First-principles data

## C2 Mn2 Y1 in I4/mmm
LDA+SOC results
DOS near EF (about ±0.2 eV): 0.904 states/eV per atom
largest on-site spin moment: 0.289 Bohr magnetons
magnitude of the largest atomic orbital magnetic moment: 0.004 Bohr magnetons

## In1 Mn2 W1 in P4/mmm
PBEsol+DMFT results
largest lasting magnetic moment of any d shell in the paramagnetic regime: 0.751 Bohr magnetons
maximum instantaneous local moment of a d shell: 2.070 Bohr magnetons
effective mass enhancement: 1.826